DFT results

Zr5CBi3 [No. 193] | DFT-r2SCAN | Zr 4d PDOS at EF (states/eV/Zr atom) 0.97 | C 2p PDOS at EF (states/eV/C atom) 0.18 | Bi 6s PDOS at EF (states/eV/Bi atom) 0.046 | Bi 6p PDOS at EF (states/eV/Bi atom) 0.14
TaNi2Te3 [No. 11] | r2SCAN+rVV10 | Ni 3d PDOS at EF (states/eV/Ni atom) 0.50 | Ta 5d PDOS at EF (states/eV/Ta atom) 0.41 | Te 5s PDOS at EF (states/eV/Te atom) 0.006 | Te 5p PDOS at EF (states/eV/Te atom) 0.24